gas-phase reaction GaCl(OiPr)2 → Ga(OiPr)2 + Cl by CCSD(T)//PBE0-D3(BJ) (remark: not checked against measurements) -> bond dissociation enthalpy at 298 K 426.3 kJ/mol
GaN, pair made of a F interstitial defect and a P-on-N substitution, most stable geometry for each charge state by DFT-HSE06 (remark: not checked against measurements) -> lowest principal value of the elastic dipole (positive if it expands the crystal) (charge +1, Fermi level at the valence band top) 22.2 eV, middle principal value of the elastic dipole (positive if it expands the crystal) (charge +1, Fermi level at the valence band top) 28.5 eV, highest principal value of the elastic dipole (positive if it expands the crystal) (charge +1, Fermi level at the valence band top) 31.1 eV
InGaZnO4 in a low-density amorphous state at 4.75 g/cm³, O atom (of a hydroxyl; neighbours Ga at 1.94 Å (which has 4 O), Zn at 2.19 Å (4 O), Zn at 2.21 Å (4 O); H at 0.989 Å; 0.99 Å from the defect) at interstitial H (charge +1; as a hydroxyl; nearest metals Ga at 2.4 Å, Ga at 2.6 Å, Zn at 2.7 Å, Zn at 2.9 Å and In at 3.2 Å) by HSE06 on r2SCAN geometries (remark: such values missed their lab check; a learned potential made the glass) -> quadrupole coupling C_Q of ¹⁷O -4.56 MHz, field-gradient asymmetry η 0.82
methylated amorphous SiO2 with 2.8 × 10¹⁴ Si-CH3/cm² and 1.4 × 10¹⁴ OH/cm² (SiOCH model), reaction O-H* + RuCp2 → O-Ru(C5H5)* + CpH (RuCp2 = bis(cyclopentadienyl)ruthenium), 1.45 nm² surface unit cell, gas-phase pressure of 10 Pa by transition-state theory on rev-vdW-DF2//r2SCAN+rVV10 (remark: not checked against measurements; one patch of a glass that a learned potential made; the slab may have a lower form) -> Arrhenius activation energy of desorption of the gaseous product (250 °C) 1.37 eV, log10 of the rate constant of desorption of the gaseous product in s⁻¹ (250 °C) 5.4
amorphous GaZnO_x (Ga/Zn = 1/2), H atom (neighbours Zn at 1.66 Å (which has 3 O), Zn at 1.70 Å (3 O); nearest O at 2.62 and 2.67 Å) at an O vacancy holding one H (charge 0; as H on metal; the missing O was bonded to 4 Zn; nearest metals Zn at 1.7 Å, Zn at 2.0 Å, Zn at 2.3 Å, Zn at 2.7 Å and Zn at 3.2 Å) by LAK on r2SCAN geometries (remark: not checked against measurements; a learned potential made the glass; it may ionize in a larger cell; this form is never the stable one in HSE06) -> isotropic ¹H hyperfine coupling 4.8 MHz, principal ¹H hyperfine value (smallest in size) 3.7 MHz, principal ¹H hyperfine value (middle in size) 3.8 MHz, principal ¹H hyperfine value (largest in size) 6.9 MHz
Zr in place of one Ni atom 1.7 Å below the Ni/Si-terminated NiSi(111) surface, axes b < a < c, Zr relaxes off the site by r2SCAN+rVV10 on rescaled rev-vdW-DF2 geometries (remark: the same calculation in rev-vdW-DF2 missed its lab check on pure metals; a whole plane shifted sideways, so it may depend on the slab's size; metastable, as a structure with a displaced host atom lies lower; reference state: metastable, as a structure with a displaced host atom lies lower) -> segregation energy (from the like site 4.0 Å deep, negative if this site is favored) -1.56 eV
amorphous In-Zn oxide (In:Zn = 1:3), O atom (bonded to 4 Zn at 1.98 to 2.14 Å), defect-free, quenched sample 1 by r2SCAN with semicore states (remark: such values missed their lab check; a learned potential made the glass) -> quadrupole coupling C_Q of ¹⁷O -1.82 MHz
monoclinic ZrO2 in P21/c, C migration by the interstitial mechanism, path: the lowest for long-range travel within one plane, charge -2 by DFT-r2SCAN (remark: a rival form or path lies close; not checked against measurements) -> migration barrier at a hydrostatic volume change of -1.5% 1.909 eV, migration barrier at +2% biaxial strain in the (001) plane 1.639 eV, migration barrier at -1% strain under uniaxial stress along [100] 1.994 eV
a-InGaZnO (In:Ga:Zn = 1:3:6), O atom (neighbours Ga at 1.85 Å (which has 3 O), Zn at 1.99 Å (4 O), In at 2.17 Å (5 O); 2.41 Å from the defect) at an O vacancy (charge 0; the missing O was bonded to 1 In, 2 Ga and 1 Zn; nearest metals Ga at 1.7 Å, Ga at 1.7 Å, Zn at 1.8 Å, In at 2.7 Å and Ga at 3.2 Å) by LAK with a full core hole on r2SCAN geometries (remark: such values missed their lab check; a learned potential made the glass) -> shift of the onset of the O K-edge absorption (relative to the same atom without the defect) -0.27 eV, shift of the centroid of the O K-edge absorption (relative to the same atom without the defect) -0.13 eV
the aqueous conversion of [Al(HP2O7)(OH)(H2O)3]⁻ (octahedral, singlet, ligand bound by 2 phosphoryl O, protonated at phosphoryl O) to [Al(H2P2O7)(OH)2(H2O)2]⁻ (octahedral, singlet, ligand bound by 2 phosphoryl O, protonated at phosphoryl O ×2), balanced by liquid water; ligand, in any protonation state: pyrophosphate by ωB97M-V/SMD//B3LYP-D4 with no outer waters (remark: not checked against measurements) -> standard Gibbs energy change at 25 °C 7.5 kJ/mol
cleavage of free Co(CO)(NO)(N2)⁺ into Co(NO)(N2) and CO with the charge remaining on Co(NO)(N2) by ωB97M-V//ωB97X-D3(BJ) (remark: not checked against measurements; spin-contaminated) -> dissociation energy at 0 K 1.13 eV
hydrogenated amorphous carbon (a-C:H) with 36% H (modelled as C96H54), one triplet O2 molecule by transition-state theory on r2SCAN on r2SCAN+rVV10 geometries (remark: not checked against measurements; the glass is a bond-switching model; the search can miss sites where the gas takes an electron or reacts; uncertain by an order of magnitude or more; a real film may be far more permeable; in some cells a lower path may be missing, or another electronic state may be lower, or the top is approximate, as no saddle converged) -> log10 of the permeability in mol/(m s Pa) (dilute gas, 200 °C, median over 5 cells) -32.1, log10 of the permeability in mol/(m s Pa) (dilute gas, 400 °C, median over 5 cells) -27.0
TiO2 (bulk) in P42/mnm, etch reaction TiO2(s) + 4 Hacac(g) → Ti(acac)4(g) + 2 H2O(g) by RPBE//r2SCAN+rVV10 (remark: only r2SCAN+rVV10 has a lab check's verdict) -> overall reaction energy per atom removed 1.31 eV
Σ29 (520)[001] symmetric tilt grain boundary in bcc Mo by DFT-r2SCAN (remark: not checked against measurements) -> work of separation 4.58 J/m²
uncovered (111) face of copper, surface Cu atom (bonded to 9 Cu, and to Cl of the adsorbate; 0.1 Å above the adsorbate-free surface's top heavy atom; one of 6 alike) beside reacted GaCl3 (split into ClGa (on Cu) and 2 × Cl (on Cu)), areal coverage of 1.14 per square nanometer by PBEsol ΔSCF on r2SCAN+rVV10 geometries (remark: its lab check passed, but had no case like this; other products may be lower) -> core-level Cu 2p3/2 binding energy (from the Fermi level, calibrated to one measured line) 932.57 eV, core-level Cu 2p3/2 binding-energy shift (relative to the substrate's own line) -0.24 eV
Si, vacancy-assisted diffusion of substitutional Ge on Si sites, path: the lowest for long-range travel, charge 0 by DFT-r2SCAN (remark: a rival form or path lies close; this method missed its lab check) -> lowest principal value of the saddle's elastic dipole less the ground state's orientation average (positive if it expands the crystal) -14.6 eV, middle principal value of the saddle's elastic dipole less the ground state's orientation average (positive if it expands the crystal) 2.7 eV, highest principal value of the saddle's elastic dipole less the ground state's orientation average (positive if it expands the crystal) 2.9 eV
gas-phase reaction Al(hfac)(CH3)2 → Al(CF2C(O)CHC(CF3)O)(CH3) + CH3F, hfac: hexafluoroacetylacetonate by rev-vdW-DF2//PBE0-D3(BJ) (remark: not checked against measurements) -> reaction enthalpy at 298 K 128.5 kJ/mol
CH2-bridged OSG (SiCOH) with CH2 at 25% of the bridging sites (modeled as Si32C16O48H32), reaction Si-O + NH3 → Si-NH2 + H-O of one molecule with one Si-O bond, minimum encountered when sampling such bonds by r2SCAN+rVV10 (remark: barely checked against measurements; the glass is a bond-switching model; probably about 0.2 eV too low, to judge by coupled cluster on molecules) -> transition-state energy (relative to the free gas and the empty glass) 1.08 eV
amorphous-phase HfO2, θ(F) = 6.7 nm⁻², etch step *HfF4 + HCl(g) → *HfF4-Cl + H (on 1 O) (HCl splitting its H-Cl bond), one Hf at the site coordinated before the step to O at 1.96, 2.03 and 2.03 Å and F at 2.16, 2.18, 2.25 and 2.43 Å, 1.19 nm² simulation cell by rev-vdW-DF2//r2SCAN+rVV10 (remark: not checked against measurements; one patch of a glass that a learned potential made; one site of one small amorphous model; other bonds change too; the product isn't quite the equation's; the surface is metastable, as it has a lower form) -> reaction energy (from the separated reactants to the product) -0.97 eV
H interstitial in amorphous In-Ga-O (In:Ga = 1:1), N = 180 atoms, sample 8 by r2SCAN + transition-state theory (remark: a learned potential made the glass; the activation energy is too high, to judge by measurements) -> activation energy of the defect's diffusivity (charge +1, 100 to 400 °C) 1.46 eV, log10 of the diffusivity's Arrhenius prefactor in cm²/s (charge +1, 100 to 400 °C) -0.8
4H-SiC, Na-on-C substitution, polytype 4H, h site, charge q = +3, relaxed off-site into a configuration resembling Na_i–V_C, free-carrier scattering omitted, directional average by HSE06 (partly with r2SCAN force constants) + T-matrix and Boltzmann transport (remark: the same calculation in r2SCAN missed its lab check on dopants that give free carriers; the defect's scattering is probably a little low; from a small supercell, whose images affect the defect strongly) -> lattice thermal conductivity at 300 K (1e17 defects/cm³) 468 W/(m K), lattice thermal conductivity at 300 K (1e18 defects/cm³) 440 W/(m K), lattice thermal conductivity at 300 K (1e19 defects/cm³) 317 W/(m K), lattice thermal conductivity at 300 K (1e20 defects/cm³) 132 W/(m K)
clean Si-Co-Si trilayer-terminated CoSi2(111), F atom (in CF; bonded to C) of reacted CF2 (split into CF (on Co and Si) and F (on Si)), areal coverage of 0.91 per square nanometer by r2SCAN ΔSCF on r2SCAN+rVV10 geometries (remark: not checked against measurements; other products may be lower) -> core-level F 1s binding-energy shift (relative to F bonded to C in gaseous CF2, after adding the adsorbate-free surface's work function) -5.51 eV, initial-state part of the F 1s shift (relative to F bonded to C in gaseous CF2, after adding the adsorbate-free surface's work function) -1.51 eV, final-state (screening) part of the F 1s shift (relative to F bonded to C in gaseous CF2, after adding the adsorbate-free surface's work function) -4.00 eV
the aqueous equilibrium [MnF(H2O)5]⁺ ⇌ [MnF(OH)(H2O)4] + H⁺ by ωB97M-V/SMD//B3LYP-D4 with no outer waters and a literature proton hydration energy (remark: this method missed its lab check; the method's mean absolute error on like measurements is 4.1 log units) -> pKa at 25 °C 12.0, standard Gibbs energy of reaction at 25 °C 68.3 kJ/mol
AlSb, Na-on-Al substitution, μi = μi(pure element) for every species by rev-vdW-DF2 with HSE06 band edges (remark: not checked against measurements) -> formation energy with Fermi level in mid gap 1.51 eV, most stable charge with Fermi level in mid gap -1 e